DFT results

orthorhombic Ba1 Se3 (Cmcm), P$_{\mathrm{Se}}$ (5-fold site), 1 of 24 replaced by r2SCAN meta-GGA -> a-axis lattice constant 8.404 angstrom, b lattice parameter 10.80 angstrom, unit-cell parameter c 6.041 angstrom, mean distance between the dopant and the closest atom 2.193 angstrom, relative change in volume per atom -0.128 %
hexagonal Ir1 V3 Zr2 (P6$_{3}$/mmc) by r2SCAN meta-GGA -> a-axis lattice constant 5.189 angstrom, unit-cell parameter c 8.503 angstrom, ρ 8.836 g/cc, mean nearest-neighbour distance 2.711 angstrom, mean interatomic distance between vanadium and its 6 nearest neighbouring atoms 2.602 angstrom